Q: What does PBEsol give for LaY3Au4Ge4 in #12?
A: The formation energy per atom is -0.9 eV per atom.

Task: estimate the HSE06 result for a neutral O vacancy (site 1 of 3) in Mn4SnO8 in C2/m (26-atom cell) (remark: not the ground state).
Answer: calculated width of the largest electronic gap close to EF 2.117 eV, calculated HOMO-LUMO energy gap ΔEHL 2.117 eV, total spin moment ms of the cell 32 μ_B and largest atomic spin magnetic moment 3.538 μ_B

Task: estimate the PBEsol result for nickel on the aluminum site (Ni_Al) in Pt2CuAl in #123 (1/8 substitution).
Answer: electronic DOS in a window of about ±0.4 eV centered on the Fermi energy 0.396 states/eV per atom

Q: What does TM give for the (11-20) surface plane of ZnAlSbTe in #160 (film thickness 8.7 Å) (remark: doubtful: it includes the strain energy of another functional's geometry)?
A: The surface energy γ is 0.5 J/m^2.

Q: What does PBEsol give for titanium on the tantalum site (Ti_Ta) in Ta2Nb2CrC5 in #166 (1/8 substitution)?
A: The substitutional energy is -0.7 eV.

Task: estimate the HSE06 result for the (11-20) surface plane of potassium lanthanum sulfide in #166 (film thickness 4.2 Å).
Answer: surface energy γ 0.5 J/m^2

Q: What does HSE06 give for the (001) surface of ZnO in Pnma (10.4 Å film)?
A: The E_vac − E_CBM is 3.5 eV.
In the lab, ZnO (P63mc) shows an electron affinity of 4.2 eV (approximate value).

Q: What does HSE06 give for the (0001) surface plane of TiCu3 in #194 (film thickness 8.3 Å) (remark: doubtful: it includes the strain energy of another functional's geometry)?
A: The surface energy γ is 1.8 J/m^2.

Q: What does r2SCAN give for Y4Hf2As3P3 in Cm?
A: The volume is 22 Å^3/atom.

Q: What does PBEsol give for the (100) surface plane of YRh2B2C in #139 (film thickness 3.7 Å)?
A: The electron work function is 4.3 eV.

Q: What does PET-MAD-S 1.6 (machine-learned potential) give for In2CuAu3Sn3 in #156 (remark: without LO-TO splitting)?
A: The ω_max(Γ) is 170 1/cm.

Task: estimate the r2SCAN result for Hg3PbTe4 in #221.
Answer: mass density 9.123 g/cm³, average nearest-neighbor distance 3.108 Å, unit-cell edge length a 6.216 Å, average nearest-neighbor distance around Pb (CN = 6) 3.108 Å and average nearest-neighbor distance around Hg (CN = 6) 3.108 Å

Task: estimate the TASK result for a neutral C interstitial in Zr2TiN in Immm (36-atom cell).
Answer: electronic DOS in a window of about ±0.4 eV centered on the Fermi energy 0.548 states/eV per atom

Task: estimate the LDA result for SrMg9Y2 in #166.
Answer: electronic DOS in a window of about ±0.4 eV centered on the Fermi energy 0.864 states/eV per atom

Task: estimate the PET-OMAD-S (machine-learned potential) result for gallium on the aluminum site (Ga_Al) (next to 8 Ag and 4 Al) in Ag5Al3 in #115 (1/12 substitution).
Answer: substitutional energy 0.1 eV

Task: estimate the PBEsol result for the (010) surface plane of ordered AlP0.6As0.4 in #8 (film thickness 3.9 Å).
Answer: surface energy γ 0.7 J/m^2